formula & space group & system & functional & remark & result \\
\hline
Int2 of Si-Si bond breaking in SiF$_3$-SiH$_2$F by HF$_2$⁻ in aqueous solution (cluster model of silicon) & - & 3 further explicit waters, etchant at 1 mol/L, associative path; at this point: adduct & B3LYP-D4/C-PCM & - & Si-Si distance (bond to the leaving group) 2.336 Å \\
NbAs & I4$_1$md, no. 109 & unsupported (100) film with a thickness of 0.69 nm, made, 4 layers of atoms, upper face decorated with ordered fluorine adatoms (2.4 nm⁻²), J ∥ [001], T = 300 K & PBEsol on rescaled r2SCAN geometries & not checked against measurements; a slightly lower magnetic state may exist & ballistic conductance per width 1.87 G₀/nm; ballistic conductance per cross-sectional area 0.210 ×10¹⁵ S/m²; ratio to the bulk's ballistic conductance per area 9.48; ratio to the bulk's conductivity (at the same constant relaxation time) 7.61 \\
gas-phase dissociative electron attachment e⁻ + ScCl3(NMe3) → ScCl2(NMe3) + Cl⁻ & - & - & ωB97M-V//ωB97X-D3(BJ) & not checked against measurements & thermochemical threshold energy at 0 K 1.77 eV \\
amorphous InGaZnO4 of low density (5.53 g/cm³) & - & O atom (bonded to 1 In, 1 Ga and 2 Zn; 2.10 Å from the defect) at an O vacancy with one H 4.3 Å away (charge +1; as H on metal; the missing O was bonded to 3 Ga and 1 Zn; the metals nearest to the vacant site are Ga at 2.1 Å, Zn at 2.2 Å, Ga at 2.4 Å, Ga at 2.5 Å and Ga at 3.1 Å) & LAK on r2SCAN geometries & such values missed their lab check; a learned potential made the glass; the structure isn't a minimum in HSE06 & quadrupole coupling C_Q of ¹⁷O -1.74 MHz \\